Formula  Space group  System  Theory  Result
Sr2BaO3 (100) surface  Immm  9.2 Å thin film  rigid-ion Morse (force field)  E_surf 1.05 J/m2
InTiHf3 (001) surface  Cmcm  6.5 Å thin film  GAM  DOS near E_F (about ±0.2 eV) 1.256 states/eV per atom
Sr2ZnGa4Al3  P-4m2  -  r2SCAN+rVV10  DOS near E_F (about ±0.4 eV) 0.225 states/eV per atom
Hg2MgSeTe2 (010) surface  Cm  4.5 Å thin film  MS0  theoretical band gap E_g 1.91 eV